wurtzite ZnS containing 25 at.% magnesium relative to total cations, 0 GPa, Zn36Mg12S48 quasirandom supercell, single configuration by DFT-PBEsol (remark: not checked against measurements) => ε11^S (static, ⊥ c) 8.18, low-frequency dielectric constant for E ∥ c, clamped cell 8.72, high-frequency dielectric constant perpendicular to the c axis 5.47, ion-clamped dielectric constant parallel to c 5.58
Ca-Zr co-doped wurtzite GaN with 16.7% Ca and 16.7% Zr on the cation sites, (0001) film, biaxial strain ε = +2%, one quasi-random cation arrangement in a Ga32Ca8Zr8N48 cell by DFT-PBEsol (remark: not checked against measurements) => ε11^S (static, ⊥ c) 12.85, low-frequency dielectric constant for E ∥ c, clamped cell 16.53
wurtzite GaN with Ca on 4.17% of the cation sites and Ge on 4.17% of the cation sites, stress-free, one quasi-random Ga44Ca2Ge2N48 cell by DFT-HSE06 (remark: not checked against measurements) => ε11^S (static, ⊥ c) 9.44, low-frequency dielectric constant for E ∥ c, clamped cell 10.46
wurtzite ZnO with Ce on 2.08% of the cation sites and compensating vacancies on 2.08% of the cation sites, stress-free, one quasi-random Zn46CeO48 cell by DFT-PBEsol (remark: not checked against measurements) => ε11^S (static, ⊥ c) 11.31, low-frequency dielectric constant for E ∥ c, clamped cell 11.44